Calculated properties

HSE06-D3(BJ)//r²SCAN+rVV10 run on clean α-MoO3(010) surface, ligand transfer O* + CCl4 → O-CCl3* + Cl*, which hands Cl to a top Mo atom (originally bonded to 6 O), lateral cell area of 1.29 nm² (remark: not checked against measurements; the slab may be too thin) finished: adsorption energy before reaction (negative if bound) = -0.33 eV, reaction energy from the separated reactants to the product = 0.27 eV
HSE06-D3(BJ)//r²SCAN+rVV10 run on amorphous Si3N4 with 4.3×10¹⁴ cm⁻² NH2 and 4.3×10¹⁴ cm⁻² NH, reaction N-H* + SiCl4 → N-SiCl3* + HCl, lateral cell area: 1.16 nm² (remark: not checked against measurements; its edge-sharing tetrahedra may be unusually reactive; one patch of a glass that a learned potential made; the adsorbed by-product has given its proton to another atom; the slab has a lower form) finished: reaction energy to the adsorbed products, relative to the separated reactants = -2.12 eV, byproduct desorption energy, E_des = 1.38 eV
optB88-vdW//r²SCAN+rVV10 run on bare Ru(0001) slab, bis(ethylcyclopentadienyl)ruthenium adsorbed on a full inhibitor layer of hexafluoroacetylacetone (enol) (bound by Hhfac → C5HO2F6* + ½ H2; 2.5 per nm²), less one molecule per cell,, lateral cell area: 1.57 nm² (remark: not checked against measurements) finished: molecular adsorption energy (negative if bound) = -1.31 eV
PBEsol ΔSCF on r²SCAN geometries run on baddeleyite-type HfO2, Pd_Hf defect, charge -2, atom: Hf with 7 O at 1.95 to 2.28 Å, 4.0 Å from the defect (remark: such values missed their lab check, which had only other elements; the frozen core may make Hf's shifts 10 to 20% too large) finished: ΔBE(Hf 4f) vs. defect-free bulk = -0.72 eV
ωB97X-D3(BJ) run on gas-phase conversion of Al(CH3)2Cl to Al(CH3)Cl2 via protonolysis by HCl with release of CH4 finished: molar reaction entropy Δ_rS at T = 298 K and p = 1 bar = -13.3 J/(mol K), change in zero-point energy on reaction = 11.2 kJ/mol
dielectric-dependent range-separated hybrid r²SCAN run on single Ti adatom on a freestanding 1T-SnSe2 monolayer (remark: depends on the cell's size; such values missed their lab check) finished: trap level E_t − E_v (2+/+) = 1.00 eV, trap depth E_c − E_t (2+/+) = 1.37 eV, ε(+2/+1) − E_vac = -6.05 eV
rev-vdW-DF2//r²SCAN+rVV10 run on otherwise clean Si(001)-(2×1) surface, reaction Si2H5* → SiH(SiH3)* + H* (decomposition of an adsorbed fragment; the group's H moves to a surface Si atom that is two bonds from its site, and its Si atom bonds to a surface Si atom that is two bonds from its site) at the two atoms of one dimer (Si-Si2H5 and Si-H), 2.36 nm² slab cell (remark: r2SCAN+rVV10 missed its lab check on barriers; a bare dimer is flat rather than buckled in some state; a lower path may exist; other bonds change too) finished: activation energy E_a = 1.28 eV, energy barrier of the reverse step = 1.62 eV
r²SCAN+rVV10 run on Pt(111) with 5.6 Cl per nm² on its terrace, etch step *PtCl3 + *Cl → PtCl4(g) (the Pt is an adatom, and takes Cl from the terrace), 1.07 nm² cell (remark: not checked against measurements; a higher saddle may lie on the way; its electronic state is in doubt; the open-shell product is less sure) finished: max_(i<j) (E_j − E_i) along the reaction path, including desorption = 4.45 eV
one-shot HSE06 on r²SCAN+rVV10 orbitals and geometries run on free-standing Hf0.5Zr0.5O2 slab (parent phase: tetragonal P42/nmc, orientation: (110), cation layers: 6), indexed using lattice parameters 3.6, 3.6 and 5.2 Å, alternating planes of hafnium and zirconium, uptake of 2 HF per 26 Å² cell on each face (remark: not checked against measurements; it may have no barrier to the lower form; sensitive to the arrangement of H; only metastable; the k-mesh can miss a band edge) finished: electron affinity measured from the bulk E_C to the mean of the two surface vacuum levels = 2.22 eV
optB88-vdW//rev-vdW-DF2 run on HI* → H* + I* on Mo(111) (remark: not checked against measurements) finished: ΔE of reaction with adsorbates at infinite separation = -2.48 eV
r²SCAN with HSE06 band edges run on zinc-blende ZnSe (F-43m), Y on Zn's site (remark: this method missed its lab check) finished: upper limit of the stable charge-state range = 1 e, lowest thermodynamically stable charge state = 0.00 e
DD-PBE0 on r²SCAN geometries run on an extra Sn atom in amorphous AlN, charge 0, mean over cells' lowest sites (remark: not checked against measurements; a learned potential made the glass; the glass settled further in some cells) finished: solution energy relative to a free Sn atom = -0.52 eV